DFT results

Formula	Space group	Case	Functional	Result
cubic ordered Ge0.125Si0.875	P-43m	-	a photodiode's simulation (drift-diffusion, with HSE06's gap and carriers and r2SCAN's spectrum)	photodetector bandwidth 93.75 GHz; bandwidth-efficiency product 7.90 GHz; J_sat 39683.7 A/cm²
chalcopyrite GaAs0.5P0.5	-	-	derived from AMSET without the carriers' screening of phonons (r2SCAN's bands fitted to HSE06's, with spin-orbit coupling), and from the phonons' Boltzmann equation (r2SCAN+rVV10)	dimensionless figure of merit at 600 K, optimized over hole concentration, with the phonon thermal conductivity scaled from 300 K 0.114
orthorhombic GaScTe3	Cmc21	-	r2SCAN's bands fitted to HSE06's (with spin-orbit coupling)	band gap used in the calculation (HSE06 with spin-orbit coupling) 0.55 eV
wurtz-kesterite ZnLi2GeSe4	-	-	G0W0@r2SCAN	computed direct–fundamental quasiparticle gap difference (G₀W₀, electron–hole interaction neglected) 0.05 eV
pyroxene ZnCaGe2O6	-	-	HSE06	computed E_gap 4.5 eV
spinel Al2ZnSe4(111)	-	-	r2SCAN	γ_surf 0.4 J/m^2
orthorhombic GdAsTe	Pnma	-	HSE06	computed Eg^dir 0.54 eV
rhombohedral WSc6O12	R-3	-	HSE06	κL along the highest-κL direction (BTE, HSE06, 300 K) 6.73 W/(m K)
hexagonal perovskite Ir2MgBa3O9	-	-	r2SCAN	max. atomic moment 0.34 Bohr magnetons; spontaneous magnetization 0.00 T; magnitude of the spin polarisation P at the Fermi energy 0.00 %; FM stabilisation energy against the most favourable competing order -17 meV per magnetic atom
double perovskite MnNiY2O6	-	temperature: 300	r2SCAN	Γ_4ph/Γ_total of heat-carrying phonons at 300 K (r2SCAN, BTE) 4.9 %; phonon MFP at 50% of cumulative κL at 300 K from the Boltzmann transport equation with r2SCAN 53.8 nm
monoclinic ordered Hf1.5Zr0.5N	Pm	-	r2SCAN	electrical resistivity of a square nanowire 8 nm wide at 300 K (r2SCAN) 26.1 μΩ·cm
rhombohedral ordered Ga0.5Al0.5O(0001)	R-3m	-	r2SCAN	work function 4.2 eV